* iridium (Ir) (space group Fm-3m, No. 225), unsupported nanowire of diameter 0.65 nm with its axis along [100], made, 9 atoms per unit cell: PBEsol on rescaled r2SCAN geometries (remark: not checked against measurements) excess energy over the bulk crystal (0 K) 2.049 eV/atom, excess energy per nominal surface area (0 K) 3.78 J/m²
* CH4 on an unsupported h-BN monolayer, intact molecule, surface coverage 0.74 nm^-2: r2SCAN+rVV10 deformation energy of the surface 0.00 eV, deformation energy of the adsorbate 0.00 eV, interaction energy of the deformed adsorbate and surface -0.13 eV, nonlocal dispersion term of the adsorption energy -0.08 eV, zero-point energy change on adsorption 0.02 eV, highest harmonic wavenumber of the adsorbate 3146 cm-1
* amorphous InGaZnO4 of low density (4.75 g/cm³), Ga atom (neighbours O at 1.84, 1.85 and 1.86 Å; H at 1.59 Å; nearest metal Zn at 2.88 Å; 1.59 Å from the defect) at an O vacancy holding one H (charge -1; as H on metal; the missing O was bonded to 1 In and 2 Ga; nearest metals Ga at 1.6 Å, Ga at 1.8 Å, In at 2.3 Å, Zn at 3.2 Å and Zn at 3.2 Å): LAK on r2SCAN geometries (remark: such values missed their lab check; a learned potential made the glass; metals trap two of the electrons, and in HSE06 such forms are almost never as stable as charge +1) quadrupole coupling C_Q of ⁷¹Ga 12.8 MHz, field-gradient asymmetry η 0.25
* gas-phase addition of NH3 to MoOCl4 to form Mo(NH2)(OH)Cl4: ωB97X-D3(BJ) H-N distance (broken bond, in the product) 3.78 Å, H-N Mayer bond order (broken bond, in the product) 0.00, Mo-N distance (new bond in the product) 1.92 Å, Mo-N Mayer bond order (new bond in the product) 1.33, H-O distance (new bond in the product) 0.97 Å, H-O Mayer bond order (new bond in the product) 0.91
* clean TiN (100) facet, benzoic acid adsorbed, supercell area of 1.16 nm²: r2SCAN+rVV10 change in the cell's dipole moment on adsorption (positive if its positive end points outward) -0.26 e Å, change in work function on adsorption 0.38 eV, zero-point correction to the adsorption energy -0.04 eV, harmonic entropy of adsorption (250 °C, 1 bar) -201 J/(mol K)
* gaseous VO(OiPr), name: isopropoxooxovanadium: ωB97M-V without VV10//ωB97X-D3(BJ) (remark: not checked against measurements) mean static electronic polarizability 11.6 Å³
* Mo(N(CH3)2)4 adsorbed on Mo(110) precovered with 4.6 H per nm², A = 1.75 nm²: rev-vdW-DF2 shortest bond from adsorbate Mo to surface Mo 2.69 Å, shortest bond from adsorbate N to surface Mo 2.18 Å, longest Mo-N bond length within the adsorbate 2.17 Å, longest C-N bond length within the adsorbate 1.48 Å
* a-HfO2 slab with 6.7 surface OH per nm², reaction O-H* + Hf(NMe2)4 → O-Hf(NMe2)3* + HNMe2 (Hf(NMe2)4 = tetrakis(dimethylamido)hafnium) at a full inhibitor layer of bis(dimethylamino)dimethylsilane (bound by SiMe2(NMe2)2 + H* → SiC4H12N* + C2H7N; 1.7 per nm²), supercell area of 1.19 nm²: rev-vdW-DF2//r2SCAN+rVV10 (remark: not checked against measurements; includes a rearrangement of the surface; one patch of a glass that a learned potential made) reaction energy (from the separated reactants to the adsorbed products) -0.71 eV, reaction energy (from the separated reactants to the separated products) -0.21 eV
* Si(111), with one H on each top Si atom, etch step (*Si)SiH2F + H2O(g) → *SiH + SiH2F(OH)(g) (H2O breaking the last Si-Si back bond), 1.15 nm² cell: HSE06-D3(BJ)//r2SCAN+rVV10 with a ωB97M-V cluster correction (remark: not checked against measurements) adsorption energy before reaction (negative if bound) -0.18 eV, reaction energy (from the separated reactants to the separated products) -0.87 eV, reaction energy (from the separated reactants to the adsorbed products, before desorption) -1.10 eV, desorption energy of the gaseous product 0.23 eV
* orthorhombic Pca2_1 ZrO2 with Y and Ga on 6.25% and 6.25% of the cation sites and compensating V_O on 3.12% of the O sites, cell and ions relaxed to zero stress, single Zr28Y2Ga2O62 SQS cell, single-domain state, 1 along the long axis, 3 along P measured from the fluorite phase: r2SCAN+rVV10 clamped-ion elastic constant C33 426 GPa
* amorphous Si3N4 with 4.3 NH2 and 4.3 NH per nm², reaction N-H* + RuCpEt(CO)2 → N-RuEt(CO)2* + CpH (RuCpEt(CO)2 = dicarbonyl(cyclopentadienyl)(ethyl)ruthenium), 1.16 nm² cell, gas at 10 Pa: transition-state theory on rev-vdW-DF2//r2SCAN+rVV10 (remark: not checked against measurements; its edge-sharing tetrahedra may be unusually reactive; one patch of a glass that a learned potential made; the slab has a lower form) Arrhenius activation energy of desorption of the gaseous product (250 °C) 0.47 eV, log10 of the rate constant of desorption of the gaseous product in s⁻¹ (250 °C) 12.4
* alpha-Al2O3 (space group R-3c), Mg on Al's site, charge -1, no free-carrier scattering, 1e20 defects/cm³, averaged over directions: r2SCAN + T-matrix and Boltzmann transport (remark: this method missed its lab check on dopants that give free carriers; the defect's scattering is probably a little low) reduction of the lattice thermal conductivity at 300 K 3.7 %, added thermal resistivity at 300 K 0.98 m K/kW
* [SiO(C6H4O2)(OH)2]²⁻ + C6H6O2 ⇌ [Si(C6H4O2)2(OH)2]²⁻ + H2O in water, ligand, in any protonation state: catecholate: ωB97M-V/C-PCM//B3LYP-D4 with no outer waters (remark: not checked against measurements, and ωB97M-V/SMD's mean absolute error on binding constants is 8.1 log units) log10 of the equilibrium constant at 25 °C 13.4
* orthorhombic Pca2_1 Hf0.5Zr0.5O2 with Gd and Sc on 6.25% and 6.25% of the cation sites and compensating V_O on 3.12% of the O sites, all stresses relaxed to zero, one SQS model Hf14Zr14Gd2Sc2O62, homogeneous (not domain-wall) switching with polar and spacer layers swapped: r2SCAN+rVV10 (remark: the polar phase is strongly distorted) mean travel of the anions relative to the cations 0.368 Å, effective charge of an anion over its travel -2.00 e
* Ru(EtCp)(dmpd) adsorbed on Ru(0001) precovered with 7.5 NH per nm², 1.59 nm² cell, dmpd: 2,4-dimethylpentadienyl: rev-vdW-DF2 longest Ru-C bond length within the adsorbate 2.26 Å, longest C-C bond length within the adsorbate 1.53 Å
* 4-atom copper nucleus on the clean TiC(100) surface, adsorbed without reacting with the surface: PBEsol (remark: the same calculation in r2SCAN+rVV10 missed its lab check) energy of the heaped or upright form less the flat-lying form 0.54 eV